Calculated properties

1. LiHSO4 (space group P21/c), holes: HSE06 + spin-orbit coupling (remark: The holes are so heavy that they may hop rather than move in bands, which the calculation assumes) thermoelectric power at 300 K and a carrier density of 1e+18 cm⁻³ 805 μV/K, thermoelectric power at 300 K and a carrier density of 1e+19 cm⁻³ 607 μV/K, thermoelectric power at 300 K and a carrier density of 1e+20 cm⁻³ 408 μV/K, thermoelectric power at 300 K and a carrier density of 1e+21 cm⁻³ 211 μV/K
2. Sr4NiRe2O12 (space group R-3m): r2SCAN+U energy above hull (E_hull) 0.0 meV per atom, density 6.85 g/cm³, formation energy per atom including spin-orbit coupling -2.542 eV atom⁻¹
3. Ga4GeSb2Te (space group I-42m), negative charge carriers (e⁻): r2SCAN + spin-orbit coupling (remark: The undoped crystal's own electrons and holes change the coefficient by 10 μV/K or more up to 10¹⁸ per cm³ at 600 K and up to 10¹⁹ at 900 K, and the second set's often at heavier doping and lower temperature too. Those values hang on the gap, and on giving electrons and holes the same relaxation time. r2SCAN usually makes a gap too narrow. HSE06 gives these bands a gap of 0.74 eV) thermoelectric power at 300 K and a carrier density of 1e+18 cm⁻³ -310 μV/K, thermoelectric power at 300 K and a carrier density of 1e+19 cm⁻³ -142 μV/K, thermoelectric power at 300 K and a carrier density of 1e+20 cm⁻³ -55 μV/K
4. RhBO3 (space group R-3c), calculated at 600 K: r²SCAN phonon frequency at which cumulative κ_lat reaches 50% of the total 120 cm⁻¹, phonon frequency at which cumulative κ_lat reaches 90% of the total 219 cm⁻¹